Simulation summary

Formula & Space group & System & Functional & Surface formation energy [J m⁻²] \\
\hline
LiNbO$_2$F$_2$ & P2$_1$ & (20-1)-oriented surface & r2SCAN meta-GGA & 0.64 \\